First-principles data

Compound, Theory, Remark, Forward reaction barrier relative to the local minimum directly before the TS [eV], "Reverse reaction barrier, E_b,rev, from the minimum reached by downhill relaxation from the TS to the product side [eV]"
CCHC(C)CHCCHC* → CCHC(C)CHC* + CHC* on Ru(10-11), non-spin-polarized r2SCAN+rVV10//rev-vdW-DF2, the same calculation in rev-vdW-DF2 missed its lab check; these minima needn't be the lowest, 0.440, 0.308